Calculated properties

Q: What does HSE06+D3(BJ) give for an S vacancy with added F near the interface of amorphous SiO2 on monolayer MoS2 (d = 1.5 Å from interface 1 into ML MoS2) (remark: one site in one model; includes a wider rearrangement of the stack; not checked against measurements)?
A: The binding energy (positive if bound) relative to interstitial F 0.3 Å into the amorphous SiO2 (Fermi level at mid-gap of monolayer MoS2) is 1.51 eV.